Computed values

[r²SCAN on r²SCAN+rVV10 geometries] low-cristobalite SiO2 (101) facet terminated by single silanols at 4.9/nm², C atom (in a molecule with no bond to the surface; bonded to O and 2 C) of intact adsorbed acetone, areal coverage of 0.61 per square nanometer: Bader charge on C in the ground state = 0.94 e